DFT results

According to DFT (r2SCAN), polar orthorhombic (Pca21) HfO2 with Zr on 50% of the cation sites, with the dopants filling adjacent cation planes in turn, normal to the polar phase's c axis (stress-free, Hf16Zr16O64 cell, uniform polarization reversal with the polar and spacer layers swapping roles) (remark: not checked against measurements) has an E_reversed − E_initial (dopants fixed in place) of 0.0 meV per formula unit and a ferroelectric polarization P_s along c, half of the total reversal 2P_s of 51.9 μC/cm2.

According to DLPNO-CCSD(T)/CBS//B3LYP-D4 plus ωB97M-V/SMD solvation, the wet-etch reaction in which aqueous OH⁻ breaks the Si-Si bond of silicon modeled as a Si(OH)3-SiH3 cluster (no further explicit waters, etchant at 1 mol/L, associative path) (remark: this method missed its lab check; with so few waters the separated reactants lie too high, so the etchant seems too reactive) has a free energy of activation ΔG_act (25 °C, max. rise from reactants or any prior minimum) of 57.6 kJ/mol and a common logarithm of the transition-state theory (TST) rate per bond per second in 1 molar etchant at 25 °C of 2.7.

According to a collision-limit estimate on ωB97M(2)//PBE0-D3(BJ), the gas-phase reaction AlMe3(PMe3) → AlMe3 + PMe3 (remark: not checked against measurements) has a log10 of the upper limit to the high-pressure-limit rate constant (s⁻¹) at 200 °C of 8.8, a log10 of the upper limit to the high-pressure-limit rate constant (s⁻¹) at 300 °C of 10.4 and a log10 of the upper limit to the high-pressure-limit rate constant (s⁻¹) at 400 °C of 11.5.

At the RPA+rSE@PBEsol//r²SCAN+rVV10 level, H2O on non-crystalline Al2O3 with 7.2 F per nm² (intact molecule, surface coverage 0.90 nm^-2) (remark: not checked against measurements; one small patch, and a learned potential made the glass; the surface is metastable, as it has a lower form; a bond of the surface opens) shows an energy of adsorption, negative when adsorption is favorable of -1.33 eV.

According to r²SCAN+rVV10//rev-vdW-DF2, the reaction Nb(N(CH3)2)5(g) + 2 SiH3CH3(g) → NbSi2(s) + 5 CH3NCH2(g) + 9/2 H2(g) + 2 CH4(g) (remark: this method missed its lab check, putting depositions too far uphill) has an electronic energy change of the reaction, ΔE of 4.78 eV, a Gibbs free energy change at 200 °C for gaseous reactants and products each at 1 bar of -1.65 eV, a Gibbs free energy change at 300 °C for gaseous reactants and products each at 1 bar of -2.81 eV and a Gibbs free energy change at 400 °C for gaseous reactants and products each at 1 bar of -3.98 eV.

According to r²SCAN ΔSCF on r²SCAN+rVV10 geometries, an F atom (in C5H3F6O2; bonded to C; one of 6 alike) of reacted hexafluoroacetylacetone (enol) (turned into C5H3F6O2 (with H from the slab, on Si)) on H–Si(100)(2×1) with one Si–H bond per dimer atom (surface coverage 0.85 nm⁻²) (remark: its lab check passed, but had no case like this; other products may be lower) has a F 1s core ionization energy (relative to the vacuum level of the surface with no adsorbate, calibrated using one experimental peak) of 692.78 eV.

At the PBE0-D3(BJ)//ωB97X-D3(BJ) level, the gas-phase ion-pair formation e⁻ + AlMeEt → AlMe⁺ + C2H5⁻ + e⁻ (remark: not checked against measurements) shows a 0 K thermochemical limit for the reaction of 9.75 eV.

At the RPBE level, Ir-substituting Cl at the [001] symmetric tilt Σ5 (310) grain boundary in CsCl-type IrAl (solute concentration at the boundary of 1 atom/0.85 nm²) (remark: not checked against measurements) shows an impurity segregation energy at the most favourable site with respect to a substitutional lattice site in bulk IrAl (negative = exothermic) of -1.94 eV.

According to harmonic transition-state theory on r²SCAN+rVV10//rev-vdW-DF2, the reaction Zn(N(CH3)2)(C2H5)* → Zn(C2H5)* + N(CH3)2* on Mo(110) (remark: the same calculation in rev-vdW-DF2 missed its lab check on barriers; only an estimate, as no saddle converged) has a log10 k_fwd (s⁻¹) at 200 °C of 10.7, a log10 k_fwd (s⁻¹) at 300 °C of 10.9, a log10 k_fwd (s⁻¹) at 400 °C of 11.1, a log10 of the backward rate constant in site⁻¹ s⁻¹ at 300 °C and unit coverages of 7.1 and a log10 of the fraction of gas-phase collisions with the surface that lead to reaction at 300 °C of 0.0.

According to ωB97M-V//r²SCAN+rVV10, Mo(CO)6 adsorbed on a-SiO2 with 4.1 F/nm² (surface cell area 1.45 nm²) (remark: not checked against measurements; one patch of a glass that a learned potential made; the slab has a lower form) has a non-dissociative adsorption energy (negative if bound) of -0.68 eV.

According to RPBE ΔSCF on r²SCAN+rVV10 geometries, a surface Ti atom (bonded to 8 Si, and to Cl and Zr of the adsorbate; level with the adsorbate-free surface's top heavy atom; one of 2 alike) beside intact adsorbed ZrCl4 on clean (001)-oriented C54 TiSi2 surface (surface coverage 0.64 nm⁻²) (remark: its lab check passed, but had no case like this; the thin slab distorts; the surface is metastable, as it has a lower form; partly dissociated, with a bond stretched by over 18%; its calibration, in a metal, may not carry over) has a Ti 2p3/2 binding energy (referenced to the Fermi level, calibrated to one measured line) of 453.95 eV.

According to rev-vdW-DF2, Al(CH3)3 on the Al/Ni-terminated (110) surface of NiAl at an initial CH3 coverage of 5.3 nm⁻² (supercell area of 0.94 nm²) (remark: this method missed its lab check on clean surfaces) has an E_ad (negative = bound) of -0.93 eV and an E_ads − E_ads(clean surface), positive if weaker of -0.02 eV.

According to B2GP-PLYP-D3(BJ)//ωB97X-D3(BJ), electron-impact ion-pair formation from gas-phase Al(SiH3)Cl giving Al(SiH3)⁺ and Cl⁻ (remark: not checked against measurements) has a 0 K thermochemical limit for the reaction of 7.56 eV.

At the LAK on r²SCAN geometries level, an O atom (bonded to 3 In and 2 Zn at 2.11 to 2.32 Å) in amorphous In-Zn oxide (In:Zn = 2:1) (defect-free, quenched sample 1) (remark: such values missed their lab check; a learned potential made the glass; the sign means little, as η is near 1) shows a NQCC C_Q for ¹⁷O of 1.86 MHz.

According to DD-RSH-CAM, interstitial As in alpha-Ga2O3 in R-3c (remark: a lower state may be missing; the guest may have taken a host atom's site; an unsure finite-size correction; the host's gap may be too wide; this method missed its lab check) has a charge-state transition level (5+/3+) referenced to the VBM of 3.09 eV and a charge-state transition level (5+/3+) under the CBM of 2.81 eV.

According to scalar-relativistic CCSD(T), the isolated neutral Y–Pt diatomic system (ΔE = E_pair − ΣE_atom, lowest electronic state identified) (remark: not checked against measurements; lacks spin-orbit coupling, which matters here) has an interaction energy at a separation of 1.1 Å of 146.4 eV, an interaction energy at a separation of 1.2 Å of 90.12 eV, an interaction energy at a separation of 1.3 Å of 55.00 eV, an interaction energy at a separation of 1.4 Å of 32.63 eV, an interaction energy at a separation of 1.5 Å of 18.36 eV and an interaction energy at a separation of 1.6 Å of 9.262 eV.

At the rev-vdW-DF2 level, a single Ru_Rh defect on a site 0.7 Å under the stepped (211) surface of Rh (remark: this method missed its lab check on pure metals) shows a ΔE_sub (Ru from Ru(s), Rh to Rh(s)) of 0.23 eV and a seg. energy (ref. like site at depth 4.5 Å, negative favors this site) of 0.19 eV.

According to r²SCAN+rVV10, the otherwise clean (10-10) surface of β-Si3N4 at an adsorbed HF coverage of 4.5 nm⁻² (1.32 nm² supercell) (remark: a rebuilt layer, which a real surface needn't reach; from a provisional projection) has a ⟨ICOHP⟩ of intact N–Si back bonds, before modification, surface N sites taking up 1 added H of -10.63 eV and a post-modification mean ICOHP of surviving back bonds to Si at surface N bonded to 1 added H of -8.45 eV.

According to r²SCAN+rVV10, Sb-doped monoclinic HfO2 (P21/c) with Sb on 18.8% of cation sites and charge-compensating vacancies on 4.69% of O sites (fully relaxed Hf26Sb6O61 supercell, one special quasi-random structure) (remark: not checked against measurements) has a minimum pseudocubic lattice parameter of 5.143 angstrom, a median of the three pseudocubic lattice parameters of 5.181 angstrom and a longest pseudocubic lattice parameter of 5.384 angstrom.

At the LAK on r²SCAN geometries level, an In atom (bonded to 6 O; to 5 O without the defect; 3.59 Å from the defect) at an O vacancy (charge +2; the missing O was bonded to 2 In, 1 Ga and 1 Zn; nearest metals In at 2.1 Å, Ga at 2.2 Å, Zn at 2.5 Å, Zn at 3.6 Å and In at 3.6 Å) in In-Ga-Zn oxide (amorphous, 1:3:2 metal atomic ratio) (remark: such values missed their lab check, which had only other elements; a learned potential made the glass) shows a C_Q (e²qQ/h) of ¹¹⁵In of -299 MHz.

At the LAK on r²SCAN geometries level, an O atom (neighbours Ga at 1.87 Å (which has 3 O), Ga at 1.87 Å (4 O), Ga at 1.96 Å (4 O); 3.08 Å from the defect) at an O vacancy (charge +1; the missing O was bonded to 2 In and 2 Ga; nearest metals Ga at 1.8 Å, Ga at 2.1 Å, In at 2.2 Å, In at 2.5 Å and Zn at 3.3 Å) in In-Ga-Zn oxide (amorphous, 2:3:1 metal atomic ratio) (remark: a learned potential made the glass; this form is never the stable one in HSE06) shows a spin-up minus spin-down s-electron count in the atomic PAW sphere of 0.006 electrons and a spin-up minus spin-down p occupancy of the atom's PAW sphere of 0.038 electrons.

At the B3LYP-D4/C-PCM level, hydrolytic Si–N scission by liquid H2O in a Si(NHSiH3)3-NH2 cluster representing silicon nitride (in neat water with 3 additional explicit waters, associative route) (remark: this method missed its lab check; ωB97M-V's Si-N barriers are far below those from measured etch rates) shows a ΔG(lower → upper point) at T = 25 °C using the barrier-determining pair from ωB97M-V of 85.2 kJ/mol.

According to r²SCAN+rVV10, CF2/freestanding 1L-MoS2 with V_S in the top S plane at a concentration of 1 per 16 sites of that plane (intact molecule, surface coverage 0.72 nm^-2) has an adsorption-induced deformation energy of the surface of 0.60 eV, an E(adsorbate in adsorbed geometry) − E(relaxed free adsorbate) of 0.34 eV, an interaction energy between the deformed adsorbate and the deformed surface of -2.73 eV, an E_ads,nl (nonlocal dispersion part of the adsorption energy) of -0.31 eV, a ΔZPVE upon adsorption of 0.09 eV and a highest-frequency harmonic mode of the adsorbate of 1059 cm^-1.

According to optB88-vdW//rev-vdW-DF2, the step in which adsorbed CH3OH and adsorbed O react to give adsorbed CH3O and adsorbed OH on W(110) (remark: the same calculation in rev-vdW-DF2 missed its lab check; a lower minimum lies just before the saddle) has a ΔE‡ from the separately adsorbed reactants of 0.33 eV.